formula & case & method & remark & κ$_L$ (300 K, boundary MFP 20 nm) [W/(m K)] & κ$_L$ (300 K, boundary MFP 100 nm) [W/(m K)] & κ$_L$ (300 K, boundary MFP 1000 nm) [W/(m K)] \\
\hline
3C-silicon carbide & lanthanum-on-carbon substitution (La$_\text{C}$), charge +3, La relaxed off the site, no free-carrier scattering, 1e20 defects/cm³ & PBEsol (partly with r²SCAN force constants) + T-matrix and Boltzmann transport & the same calculation in r2SCAN missed its lab check on dopants that give free carriers; the defect's scattering is probably a little low; may not be converged in the phonon mesh; from a small supercell, whose images affect the defect strongly & 23.7 & 42.6 & 59.2 \\